DFT results

## SrBi2S6 (P-31m), +2% uniaxial strain along [1-100]
optB86b-vdW results
density of electronic states g(E) within roughly 0.2 eV on either side of the Fermi level: 0.369 states/eV per atom